First-principles data

formula; symmetry; case; method; remark; result
barium magnesium silicide BaMgSi; Pnma; neutral magnesium antisite on the barium site, 24-atom cell; HSE; -; calculated highest occupied to lowest unoccupied eigenvalue gap 0.146 eV
Pd7Cu5; C2/m; (100) surface, 3.6 Å film; r2SCAN+SOC; doubtful: it includes the strain energy of another functional's geometry; surface formation energy 1.8 J m-2
SmCoSb2; P4/nmm; -; PBEsol+DMFT; 4f levels left out; calculated energy band gap 0.0 eV
intermetallic FeNi6(10-11) slab; R-3; 4.1 Å film; HSE; -; calculated energy band gap 0.0 eV
cobalt copper oxide CoCuO3; R-3; neutral cobalt antisite on the copper site, 40-atom cell; r²SCAN; doubtful; "electronic DOS in a window of about ±0.4 eV centered on the Fermi energy 0.364 states/eV per atom; spin polarization near the Fermi level -45.28 %; M_tot per cell 14 μB"
Nb3Ga2C; P4132; (001) surface, 7.0 Å film; WC; -; E_vac − E_F 3.9 eV
intermetallic Ru3Co2Ni(11-20) slab; P3m1; 7.9 Å film; HSE; doubtful; E_vac − E_F 4.3 eV
intermetallic Hf3Rh4In; R-3m; neutral hafnium antisite on the rhodium site (8-fold site), 32-atom cell, from the pure elements; r²SCAN; -; formation energy 2.9 eV
manganese iridium nitride Mn2IrN; P-6m2; -; HSEsol; -; calculated energy band gap 0.0 eV
intermetallic CuAl5(101) slab; P4/mmm; 8.2 Å film; r²SCAN; -; "average distance from each atom to its closest neighbor 2.630 Å; slab thickness between the outermost nuclei 7.237 Å; minimum nearest-neighbour distance 2.490 Å"
strontium nickel hydride Sr2NiH5; I4mm; neutral strontium monovacancy, 32-atom cell, from the pure elements; r²SCAN; doubtful: a missing or small moment may come from starting with too little spin, or none; formation energy 1.8 eV
MnNa2Se4Si; P-4; neutral silicon antisite on the manganese site (site 2 of 2), 32-atom cell; SCAN; -; "M_tot per cell 5 μB; maximum site-projected spin moment 4.370 μB"